First-principles data

We ran ωB97M-V/SMD//B3LYP-D4 on the first transition structure in the reaction where the HF2⁻ anion cleaves the Si–N bond of Si(NHSiH3)2(NH2)–NHSiH3 (a molecular model of silicon nitride) in water (3 further explicit waters, etchant at 1 mol/L, associative path; at this point: Si-F forms) and found that its Wiberg bond order (WBO) of the silicon–nitrogen bond to the leaving group is 0.82, its q_IAO(central Si) is 1.75 e, its IAO-derived partial atomic charge on the N being displaced is -1.17 e and its Wiberg bond order (WBO) of the forming silicon–fluorine bond is 0.14.
When the third intermediate in the aqueous cleavage of the Si-N bond of Si(OSiH3)3-NHSiH3 (a cluster model of silicon oxynitride) by water (3 further explicit waters, in pure water, associative path; at this point: adduct) is calculated with ωB97M-V/SMD//B3LYP-D4, the Wiberg bond order (WBO) of the silicon–nitrogen bond to the leaving group is 0.38, the q_IAO(central Si) is 1.84 e and the IAO-derived partial atomic charge on the N being displaced is -0.92 e.
When the first intermediate in the aqueous cleavage of the Si-N bond of Si(OH)3-NH2 (a cluster model of silicon nitride) by OH⁻ with N(CH3)4⁺ (3 further explicit waters, etchant at 1 mol/L, its parts already together, associative path; at this point: adduct) is calculated with ωB97M-V/SMD//B3LYP-D4, the Wiberg bond order (WBO) of the silicon–nitrogen bond to the leaving group is 0.71, the q_IAO(central Si) is 1.82 e and the IAO-derived partial atomic charge on the N being displaced is -1.01 e.
When the first transition state in the aqueous cleavage of the Si-N bond of Si(OSiH3)2(NH2)-NHSiH3 (a cluster model of silicon oxynitride) by HF2⁻ (3 further explicit waters, etchant at 1 mol/L, associative path; at this point: Si-F forms) is calculated with ωB97M-V/SMD//B3LYP-D4, the Wiberg bond order (WBO) of the silicon–nitrogen bond to the leaving group is 0.83, the q_IAO(central Si) is 1.86 e, the IAO-derived partial atomic charge on the N being displaced is -1.19 e and the Wiberg bond order (WBO) of the forming silicon–fluorine bond is 0.09.
When the third transition state in the aqueous cleavage of the Si-N bond of Si(NH2)2F-NHSiH3 (a cluster model of silicon nitride) by F⁻ (6 further explicit waters, etchant at 1 mol/L, associative path; at this point: H transfer) is calculated with ωB97M-V/SMD//B3LYP-D4, the Wiberg bond order (WBO) of the silicon–nitrogen bond to the leaving group is 0.69, the q_IAO(central Si) is 1.79 e and the IAO-derived partial atomic charge on the N being displaced is -1.16 e.
When TS2 for Si–N bond cleavage in Si(NHSiH3)2F–NHSiH3 (silicon nitride cluster model) by OH⁻ in water (3 further explicit waters, etchant at 1 mol/L, associative path; at this point: H transfer) is calculated with ωB97M-V/SMD//B3LYP-D4, the Wiberg bond order (WBO) of the silicon–nitrogen bond to the leaving group is 0.50, the q_IAO(central Si) is 1.77 e and the IAO-derived partial atomic charge on the N being displaced is -1.04 e.
We ran ωB97M-V/SMD//B3LYP-D4 on the third transition state in the aqueous cleavage of the Si-N bond of Si(NHSiH3)2(NH2)-NH2 (a cluster model of silicon nitride) by OH⁻ (3 further explicit waters, etchant at 1 mol/L, associative path; at this point: Si-N breaks) and found that its Wiberg bond order (WBO) of the silicon–nitrogen bond to the leaving group is 0.23, its q_IAO(central Si) is 1.73 e and its IAO-derived partial atomic charge on the N being displaced is -0.79 e.
When the fourth intermediate in the aqueous cleavage of the Si-N bond of Si(NH2)2-NH in the ring Si(NH2)2NH(SiH2NH)2 (a cluster model of silicon nitride) by HF (3 further explicit waters, etchant at 1 mol/L, associative path; at this point: adduct) is calculated with ωB97M-V/SMD//B3LYP-D4, the Wiberg bond order (WBO) of the silicon–nitrogen bond to the leaving group is 0.38, the q_IAO(central Si) is 1.77 e, the IAO-derived partial atomic charge on the N being displaced is -0.96 e and the Wiberg bond index of the newly formed Si–F bond is 0.48.
When the third intermediate in the aqueous cleavage of the Si-N bond of Si(NH2)2(OH)-NHSiH3 (a cluster model of silicon nitride) by water (3 further explicit waters, in pure water, associative path; at this point: adduct) is calculated with ωB97M-V/SMD//B3LYP-D4, the Wiberg bond order (WBO) of the silicon–nitrogen bond to the leaving group is 0.44, the q_IAO(central Si) is 1.78 e and the IAO-derived partial atomic charge on the N being displaced is -0.95 e.
When the second transition state in the aqueous cleavage of the Si-N bond of Si(OSiH3)2(NH2)-NHSiH3 (a cluster model of silicon oxynitride) by water (3 further explicit waters, in pure water, associative path; at this point: 2 H transfers) is calculated with ωB97M-V/SMD//B3LYP-D4, the Wiberg bond order (WBO) of the silicon–nitrogen bond to the leaving group is 0.52, the q_IAO(central Si) is 1.83 e and the IAO-derived partial atomic charge on the N being displaced is -1.03 e.
When the second transition state in the aqueous cleavage of the Si-N bond of Si(NHSiH3)(OSiH3)(OH)-NHSiH3 (a cluster model of silicon oxynitride) by HF with H3O⁺ (3 further explicit waters, etchant at 1 mol/L, its parts already together, associative path; at this point: H transfer) is calculated with ωB97M-V/SMD//B3LYP-D4, the Wiberg bond order (WBO) of the silicon–nitrogen bond to the leaving group is 0.63, the q_IAO(central Si) is 1.86 e and the IAO-derived partial atomic charge on the N being displaced is -1.06 e.
We ran ωB97M-V/SMD//B3LYP-D4 on the second transition state in the aqueous cleavage of the Si-N bond of Si(OPO(OH)2)(OH)2-NHSiH3 (a cluster model of nitride in phosphoric acid) by HF with H3O⁺ (3 further explicit waters, etchant at 1 mol/L, its parts already together, associative path; at this point: Si-N breaks) and found that its Wiberg bond order (WBO) of the silicon–nitrogen bond to the leaving group is 0.16, its q_IAO(central Si) is 1.97 e and its IAO-derived partial atomic charge on the N being displaced is -0.99 e.
When the first intermediate in the aqueous cleavage of the Si-N bond of Si(NH2)2F-NHSiH3 (a cluster model of silicon nitride) by water (helped by H2SO4) (3 further explicit waters, etchant at 1 mol/L, its parts already together, associative path; at this point: adduct) is calculated with ωB97M-V/SMD//B3LYP-D4, the Wiberg bond order (WBO) of the silicon–nitrogen bond to the leaving group is 0.81, the q_IAO(central Si) is 1.80 e, the IAO-derived partial atomic charge on the N being displaced is -1.17 e and the Wiberg bond index of the newly formed Si–O bond is 0.60.
We ran ωB97M-V/SMD//B3LYP-D4 on the second intermediate in the aqueous cleavage of the Si-N bond of Si(NH2)3-N(SiH3)2 (a cluster model of silicon nitride) by HF with H3O⁺ (3 further explicit waters, etchant at 1 mol/L, its parts already together, associative path; at this point: adduct) and found that its Wiberg bond order (WBO) of the silicon–nitrogen bond to the leaving group is 0.70, its q_IAO(central Si) is 1.75 e, its IAO-derived partial atomic charge on the N being displaced is -1.34 e and its Wiberg bond index of the newly formed Si–O bond is 0.79.
We ran ωB97M-V/SMD//B3LYP-D4 on the transition state in the aqueous cleavage of the Si-N bond of Si(OH)3-NHBH2 (a cluster model of SiBN) by water (helped by H3PO4) (3 further explicit waters, etchant at 1 mol/L, direct path with no adduct; at this point: Si-O forms and Si-N breaks) and found that its Wiberg bond order (WBO) of the silicon–nitrogen bond to the leaving group is 0.43, its q_IAO(central Si) is 1.90 e, its IAO-derived partial atomic charge on the N being displaced is -0.85 e and its Wiberg bond order (WBO) of the forming silicon–oxygen bond is 0.19.
We ran ωB97M-V/SMD//B3LYP-D4 on the intermediate in the aqueous cleavage of the Si-N bond of Si(OH)2-NH in the ring Si(OH)2NH(SiH2NH)3 (a cluster model of silicon nitride) by HF with H3O⁺ (3 further explicit waters, etchant at 1 mol/L, its parts already together, associative path; at this point: adduct) and found that its Wiberg bond order (WBO) of the silicon–nitrogen bond to the leaving group is 0.51, its q_IAO(central Si) is 1.86 e, its IAO-derived partial atomic charge on the N being displaced is -0.97 e and its Wiberg bond index of the newly formed Si–F bond is 0.48.
We ran ωB97M-V/SMD//B3LYP-D4 on the third TS of HF2⁻-induced Si–N bond scission in aqueous SiF3-N(SiH3)2 (a molecular model of silicon nitride) (3 further explicit waters, etchant at 1 mol/L, associative path; at this point: 2 H transfers) and found that its Wiberg bond order (WBO) of the silicon–nitrogen bond to the leaving group is 0.53, its q_IAO(central Si) is 1.95 e and its IAO-derived partial atomic charge on the N being displaced is -1.29 e.
When the first intermediate in the aqueous cleavage of the Si-N bond of SiF3-N(SiH3)2 (a cluster model of silicon nitride) by HF with HCl (3 further explicit waters, etchant at 1 mol/L, its parts already together, associative path; at this point: adduct) is calculated with ωB97M-V/SMD//B3LYP-D4, the Wiberg bond order (WBO) of the silicon–nitrogen bond to the leaving group is 0.77, the q_IAO(central Si) is 1.99 e and the IAO-derived partial atomic charge on the N being displaced is -1.33 e.
We ran ωB97M-V/SMD//B3LYP-D4 on the intermediate in the aqueous cleavage of the Si-N bond of Si(NH2)2F-NHSiH3 (a cluster model of silicon nitride) by HF (no further explicit waters, etchant at 1 mol/L, associative path; at this point: adduct) and found that its Wiberg bond order (WBO) of the silicon–nitrogen bond to the leaving group is 0.36, its q_IAO(central Si) is 1.85 e and its IAO-derived partial atomic charge on the N being displaced is -0.95 e.
When the third intermediate in the aqueous cleavage of the Si-N bond of Si(NH2)2F-NHSiH3 (a cluster model of silicon nitride) by NH3 (3 further explicit waters, etchant at 1 mol/L, associative path; at this point: adduct) is calculated with ωB97M-V/SMD//B3LYP-D4, the Wiberg bond order (WBO) of the silicon–nitrogen bond to the leaving group is 0.61, the q_IAO(central Si) is 1.76 e, the IAO-derived partial atomic charge on the N being displaced is -1.17 e and the Wiberg bond index of the newly formed Si–O bond is 0.58.
We ran ωB97M-V/SMD//B3LYP-D4 on the fourth transition state in the aqueous cleavage of the Si-N bond of Si(NHSiH3)3-NH2 (a cluster model of silicon nitride) by water (helped by H3PO4) (3 further explicit waters, etchant at 1 mol/L, associative path; at this point: 2 H transfers) and found that its Wiberg bond order (WBO) of the silicon–nitrogen bond to the leaving group is 0.43, its q_IAO(central Si) is 1.69 e and its IAO-derived partial atomic charge on the N being displaced is -0.74 e.
We ran ωB97M-V/SMD//B3LYP-D4 on the third transition state in the aqueous cleavage of the Si-N bond of SiH(OH)2-NHSiH3 (a cluster model of silicon nitride) by F⁻ (3 further explicit waters, etchant at 1 mol/L, associative path; at this point: Si-N breaks and H transfer) and found that its Wiberg bond order (WBO) of the silicon–nitrogen bond to the leaving group is 0.16, its q_IAO(central Si) is 1.69 e and its IAO-derived partial atomic charge on the N being displaced is -1.00 e.
We ran ωB97M-V/SMD//B3LYP-D4 on the second transition state in the aqueous cleavage of the Si-N bond of Si(NHSiH3)3-NH2 (a cluster model of silicon nitride) by water (helped by ethylenediamine) (3 further explicit waters, etchant at 1 mol/L, associative path; at this point: H transfer) and found that its Wiberg bond order (WBO) of the silicon–nitrogen bond to the leaving group is 0.51, its q_IAO(central Si) is 1.69 e and its IAO-derived partial atomic charge on the N being displaced is -0.88 e.
When the first transition state in the aqueous cleavage of the Si-N bond of Si(OH)3-N(SiH3)2 (a cluster model of silicon nitride) by OH⁻ with N(CH3)4⁺ (3 further explicit waters, etchant at 1 mol/L, its parts already together, associative path; at this point: Si-O forms) is calculated with ωB97M-V/SMD//B3LYP-D4, the Wiberg bond order (WBO) of the silicon–nitrogen bond to the leaving group is 0.66, the q_IAO(central Si) is 1.82 e, the IAO-derived partial atomic charge on the N being displaced is -1.33 e and the Wiberg bond order (WBO) of the forming silicon–oxygen bond is 0.21.
When the second intermediate in the aqueous cleavage of the Si-N bond of Si(NHSiH3)(OSiH3)(OH)-NHSiH3 (a cluster model of silicon oxynitride) by HF (3 further explicit waters, etchant at 1 mol/L, associative path; at this point: adduct) is calculated with ωB97M-V/SMD//B3LYP-D4, the Wiberg bond order (WBO) of the silicon–nitrogen bond to the leaving group is 0.40, the q_IAO(central Si) is 1.84 e, the IAO-derived partial atomic charge on the N being displaced is -0.94 e and the Wiberg bond index of the newly formed Si–F bond is 0.49.
We ran ωB97M-V/SMD//B3LYP-D4 on the second transition state in the aqueous cleavage of the Si-N bond of Si(NH2)3-NHSi(OH)3 (a cluster model of silicon nitride) by water (3 further explicit waters, in pure water, associative path; at this point: H transfer) and found that its Wiberg bond order (WBO) of the silicon–nitrogen bond to the leaving group is 0.51, its q_IAO(central Si) is 1.75 e and its IAO-derived partial atomic charge on the N being displaced is -1.06 e.
We ran ωB97M-V/SMD//B3LYP-D4 on the third intermediate in the aqueous cleavage of the Si-N bond of Si(NHSiH3)2(OH)-NHSiH3 (a cluster model of silicon nitride) by H2SO4 (3 further explicit waters, etchant at 1 mol/L, its parts already together, associative path; at this point: adduct) and found that its Wiberg bond order (WBO) of the silicon–nitrogen bond to the leaving group is 0.46, its q_IAO(central Si) is 1.75 e and its IAO-derived partial atomic charge on the N being displaced is -0.94 e.
We ran ωB97M-V/SMD//B3LYP-D4 on the first intermediate in the aqueous cleavage of the Si-N bond of Si(NH2)3-NH2 (a cluster model of silicon nitride) by OH⁻ with N(CH3)4⁺ (3 further explicit waters, etchant at 1 mol/L, its parts already together, associative path; at this point: adduct) and found that its Wiberg bond order (WBO) of the silicon–nitrogen bond to the leaving group is 0.70, its q_IAO(central Si) is 1.70 e, its IAO-derived partial atomic charge on the N being displaced is -1.01 e and its Wiberg bond index of the newly formed Si–O bond is 0.52.
When the fourth transition state in the aqueous cleavage of the Si-N bond of Si(NH2)(OH)2-NH2 (a cluster model of silicon nitride) by HF with H3O⁺ (3 further explicit waters, etchant at 1 mol/L, its parts already together, associative path; at this point: Si-O breaks) is calculated with ωB97M-V/SMD//B3LYP-D4, the Wiberg bond order (WBO) of the silicon–nitrogen bond to the leaving group is 0.47, the q_IAO(central Si) is 1.91 e and the IAO-derived partial atomic charge on the N being displaced is -0.76 e.
We ran ωB97M-V/SMD//B3LYP-D4 on the second transition state in the aqueous cleavage of the Si-N bond of Si(OH)3-NHSi(OH)3 (a cluster model of silicon nitride) by water (3 further explicit waters, in pure water, associative path; at this point: 2 H transfers) and found that its Wiberg bond order (WBO) of the silicon–nitrogen bond to the leaving group is 0.38, its q_IAO(central Si) is 1.85 e and its IAO-derived partial atomic charge on the N being displaced is -0.97 e.
When the second intermediate in the aqueous cleavage of the Si-N bond of Si(NH2)F2-N(SiH3)2 (a cluster model of silicon nitride) by water (3 further explicit waters, in pure water, associative path; at this point: adduct) is calculated with ωB97M-V/SMD//B3LYP-D4, the Wiberg bond order (WBO) of the silicon–nitrogen bond to the leaving group is 0.76, the q_IAO(central Si) is 1.90 e, the IAO-derived partial atomic charge on the N being displaced is -1.32 e and the Wiberg bond index of the newly formed Si–O bond is 0.72.
When the second intermediate in the aqueous cleavage of the Si-N bond of SiF3-NH2 (a cluster model of silicon nitride) by water (helped by H3PO4) (3 further explicit waters, etchant at 1 mol/L, associative path; at this point: adduct) is calculated with ωB97M-V/SMD//B3LYP-D4, the Wiberg bond order (WBO) of the silicon–nitrogen bond to the leaving group is 0.46, the q_IAO(central Si) is 2.02 e, the IAO-derived partial atomic charge on the N being displaced is -0.78 e and the Wiberg bond index of the newly formed Si–O bond is 0.71.